compound & symmetry & case & functional & remark & result \\
\hline
β-Ga₂O₃ & C2/m, No. 12 & Sᵢ diffusion, path: the lowest for long-range travel along one line, charge +2 & hybrid DFT (HSE06) & not checked against measurements & migration energy ΔEm 0.90 eV \\
a-In–Ga–Zn–O with cation ratio In:Ga:Zn = 2:1:2 & - & Zn atom (neighbours O at 1.99, 2.03, 2.06, 2.12 and 2.18 Å; nearest metal Ga at 2.90 Å), defect-free, quenched sample 1 & r²SCAN ΔSCF & not checked against measurements; a learned potential made the glass & zinc 2p core-level binding energy minus its mean value in the film without defects -0.23 eV \\
vacant N site near the interface of SiO₂ on both polar faces of GaN & - & 1.3 Å into the GaN from interface 1, the Ga face, (0001), of GaN against SiO2, total charge +1, reaction: the N vacancy + H2 → 2 H on its cations & HSE06 + transition-state theory with a kT/h prefactor & one path at one site in one model; not checked against measurements & log₁₀ of the forward reaction rate (s⁻¹) including zero-point energy at 125 °C -3.8; log₁₀ of the forward reaction rate (s⁻¹) including zero-point energy at 400 °C 3.3; log10 kr (s⁻¹, ZPE-corrected, T = 125 °C) -11.4; log10 kr (s⁻¹, ZPE-corrected, T = 400 °C) -1.3 \\
single Au adatom on hydroxylated α-Al2O3(0001), with 15.3 bridging OH per nm² & - & unreacted with the surface & r²SCAN+rVV10 & this method missed its lab check & atomic binding energy to the surface, referenced to the atom in vacuum (positive if bound) 1.02 eV \\
Si(100)-(2×1), with one H on each dimer atom & - & reaction Si-H* + Si2H6 → Si-SiH3* + SiH4, 1.18 nm² cell, gas at 10 Pa & transition-state theory on rev-vdW-DF2//r²SCAN+rVV10 & this method missed its lab check on sticking probabilities & lg(r_net / s⁻¹) per site, competing pathways excluded, T = 150 °C -20.5; lg(r_net / s⁻¹) per site, competing pathways excluded, T = 250 °C -16.4; lg(r_net / s⁻¹) per site, competing pathways excluded, T = 350 °C -13.5; lg(r_net / s⁻¹) per site, competing pathways excluded, T = 450 °C -11.5 \\
amorphous In-Ga-Zn oxide (In:Ga:Zn = 1:2:1) & - & Ga atom (bonded to 5 O; 2.75 Å from the defect) at an O vacancy (charge +2; the missing O was bonded to 1 Ga and 3 Zn; nearest metals Zn at 2.2 Å, Zn at 2.4 Å, Ga at 2.7 Å, Zn at 2.9 Å and In at 3.5 Å) & DFT (r2SCAN) & such values missed their lab check; a learned potential made the glass; the sign means little, as η is near 1 & ⁷¹Ga C_Q 16.3 MHz; quadrupolar asymmetry 0.93 \\
the gas-phase reaction SiF3(OEt) → SiHF3 + MeCHO & - & - & r²SCAN-D4//PBE0-D3(BJ) & not checked against measurements & enthalpy of activation at 298 K (one step) 288.2 kJ/mol \\
gaseous WOF3(AsH3) & - & name: (arsine)trifluorooxotungsten & ωB97M-V//ωB97X-D3(BJ) & not checked against measurements & first adiabatic ionization energy 7.62 eV \\
O_i in a-In-Ga-Zn-O (In:Ga:Zn = 1:4:1) & - & at a site where it rests at charge 0 as a peroxide ion, with O bonded to Zn at 1.96 Å, Ga at 2.08 Å, and O bonded to Ga at 1.88 Å, Zn at 2.08 Å & hybrid DFT (HSE06) & a learned potential made the glass; not checked against measurements, and a related check on crystals missed; a single hole may be bound too weakly; one site in one model & effective U of the defect -0.53 eV \\
2H-AlN & - & Hᵢ, net spin 0 μB at charge +1 and 1 μB at charge 0, in a metastable form at charge +1 & DD-r²SCAN + one-dimensional multiphonon theory with HSE06 coupling & one charge is never the lowest (negative U); one vibration describes it poorly; from an extrapolated curve; other routes probably dominate; such values missed their lab check badly, and real capture can be far faster & electron capture cross-section σn at 300 K via direct multiphonon emission, defect charge q = +1 before capture 1.2e-13 cm² \\
alpha-GeTe & R3m, No. 160 & Niᵢ, in the growth that favours it most, with chemical potentials relative to the elements of -0.57 eV for Ni & r²SCAN+rVV10 with HSE06 band edges & a lower state may be missing; not checked against measurements & defect formation energy of the +2 charge state for EF at the valence band edge 1.60 eV; defect formation energy of the +1 charge state for EF at the valence band edge 1.31 eV; defect formation energy of the 0 charge state for EF at the valence band edge 1.25 eV; E_form (EF at midgap) 1.25 eV \\
amorphous InGaZnO₄ with a low mass density of 5.24 g cm⁻³ & - & H atom (neighbours In at 1.92 Å (which has 5 O), In at 2.17 Å (5 O); nearest O at 2.53 and 2.60 Å) at an O vacancy holding two H (charge 0; as two H on metals; the missing O was bonded to 2 In and 2 Zn; nearest metals Zn at 2.1 Å, In at 2.2 Å, Zn at 2.6 Å, In at 3.2 Å and Ga at 3.4 Å) & LAK on r²SCAN geometries & such values missed their lab check, which had only other elements; a learned potential made the glass; includes a lasting rearrangement of the glass & ²H C_Q 0.034 MHz; quadrupolar asymmetry 0.58 \\